- GeSiO4 in No. 113, point defect V_Si[0], supercell of 24 atoms: LAK net spin moment of the cell 3.998 μB, largest spin moment on one atom 0.591 μB
- Zr2TiVS8 in No. 164, point defect Cl_S (site 1 of 4), 1-in-24 replacement: rev-vdW-DF2 (remark: doubtful: the moment doesn't fit the electron count, so bands are partly filled on this k-mesh) net spin moment of the cell 3.629 μB, largest spin moment on one atom 1.113 μB
- NaLiCO3 in No. 189, point defect N_O (5-fold site), 1-in-18 replacement: r2SCAN+D4 net spin moment of the cell 1 μB, largest spin moment on one atom 0.436 μB
- chalcopyrite CuBS2, point defect Au_B, 1-in-8 replacement: SCAN+rVV10 (remark: doubtful: the moment doesn't fit the electron count, so bands are partly filled on this k-mesh) net spin moment of the cell 0.990 μB, largest spin moment on one atom 0.099 μB
- SC16 GaAs in Pa-3, V substituting for Ga, 1 in 16: N12 net spin moment of the cell 1.998 μB, largest spin moment on one atom 1.759 μB
- Ga8Te3Se4S in No. 1, point defect P_Se (site 3 of 4), 1-in-8 replacement: DFT (LDA) (remark: doubtful) net spin moment of the cell 0.000 μB, largest spin moment on one atom 0.000 μB
- stannite Cu2HgSnSe4 in No. 121, point defect Cl_Se, 1-in-16 replacement: DFT-PBEsol (remark: doubtful: the moment doesn't fit the electron count, so bands are partly filled on this k-mesh) net spin moment of the cell 0.654 μB, largest spin moment on one atom 0.089 μB
- wurtzite InP, point defect Nb_In, 1-in-18 replacement: DFT-r2SCAN net spin moment of the cell 2 μB, largest spin moment on one atom 1.166 μB
- TlSe-type InGaTe2, point defect Mn_In, 1-in-8 replacement: DFT-r2SCAN net spin moment of the cell 5.926 μB, largest spin moment on one atom 5.216 μB
- Na2Mn3Cl8 in No. 166, point defect Se_Cl (3-fold site), 1-in-16 replacement: DFT (LDA) net spin moment of the cell 29 μB, largest spin moment on one atom 4.300 μB
- K2BC3N3 in Fdd2, O substituting for N (5-fold site), 1 in 12: mTASK net spin moment of the cell 1 μB, largest spin moment on one atom 0.390 μB
- InAsO4 in No. 63, point defect V_In[0], supercell of 36 atoms: PBEsol+D3 net spin moment of the cell 3 μB, largest spin moment on one atom 0.654 μB
- RbK2LaI6 in No. 146, point defect V_K[0] (site 1 of 2), supercell of 30 atoms: DFT-PBEsol net spin moment of the cell 0.999 μB, largest spin moment on one atom 0.142 μB
- Li2H6PtO6 in No. 147, point defect Cd_Li, 1-in-6 replacement: TM net spin moment of the cell 1 μB, largest spin moment on one atom 0.193 μB
- SiO2 in No. 72, point defect Ir_Si (site 1 of 2), with 16.7% iridium: DFT-PBEsol net spin moment of the cell 1 μB, largest spin moment on one atom 0.439 μB
- ZrTeS4, point defect Sb_S (next to 2 Te and 1 Zr) in a sheet, 1-in-48 replacement: r2SCAN+D3(BJ)-ATM net spin moment of the cell 1 μB, largest spin moment on one atom 0.346 μB
- Mo4S5Te3 in No. 6, point defect Sb_Te (site 1 of 3), 1-in-6 replacement: DFT-r2SCAN net spin moment of the cell 0.959 μB, largest spin moment on one atom 0.216 μB
- NbOCl2Br in No. 5, point defect S_Br, 1-in-6 replacement: rVV10 net spin moment of the cell 1 μB, largest spin moment on one atom 0.600 μB
- AuO in No. 14, point defect N_O, 1-in-16 replacement: DFT (LDA) (remark: doubtful: the moment doesn't fit the electron count, so bands are partly filled on this k-mesh) net spin moment of the cell 0.891 μB, largest spin moment on one atom 0.245 μB
- MgScInS4 in No. 74, point defect Sb_S (next to 1 In, 2 Mg and 1 Sc), 1-in-16 replacement: HLE17 (remark: doubtful) net spin moment of the cell 0.335 μB, largest spin moment on one atom 0.120 μB
- SrB4O7 in Pmn21, Zn substituting for B (site 2 of 2), 1 in 16: r2SCAN+rVV10 (remark: doubtful: the cell isn't fully relaxed) net spin moment of the cell 1 μB, largest spin moment on one atom 0.257 μB
- Na3Sn2F6Cl in No. 167, point defect Bi_Sn, 1-in-4 replacement: TM (remark: doubtful: the k-mesh, or the interpolation on it, may be too coarse) net spin moment of the cell 0.500 μB, largest spin moment on one atom 0.144 μB
- InAl5P5Sb in No. 8, point defect Ge_P (site 2 of 5), 1-in-15 replacement: DFT-PBEsol (remark: doubtful) net spin moment of the cell 0.181 μB, largest spin moment on one atom 0.025 μB
- MnTiVSe4 in No. 1, point defect Ru_Ti, 1-in-4 replacement: DFT (LDA) net spin moment of the cell 0.000 μB, largest spin moment on one atom 4.186 μB